First-principles data

TiP2S6 [R3, no. 146] / SCAN0 / calculated bandgap: 3.2 eV
Ag2InO4 [I41/a] / SG4 / calculated bandgap: 0.0 eV
SnCuCoTi [F-43m, no. 216] / SCAN (remark: doubtful: the gap is so narrow that the bands may be crossed or inverted) / calculated bandgap: 0.1 eV
VCo2 [Immm] / LDA / calculated bandgap: 0.0 eV
VAu [P4/mmm], on the lattice of VPt / HSE12s / calculated bandgap: 0.0 eV
SnSi5 [I-4m2] / GW (G0W0@HSE06) / calculated bandgap: 0.9 eV
Al2CuLiTe4 [I-4, no. 82] / HSE06 / calculated bandgap: 2.6 eV
SrAl2P2 [P63/mmc], on the lattice of SrAl2As2 / LDA / calculated bandgap: 0.2 eV
rhombohedral MoS2, at 2 GPa / DD-RSH-CAM / calculated bandgap: 1.2 eV
ZnRb2SiTe4 [I-42m, no. 121] / r2SCAN / calculated bandgap: 1.4 eV
CuCo2Hf [P4/mmm, no. 123], on the lattice of HfRh2Cu / PBEsol+DMFT / calculated bandgap: 0.0 eV
CuZn3 [I4/mmm, no. 139] / HSE06 / calculated bandgap: 0.0 eV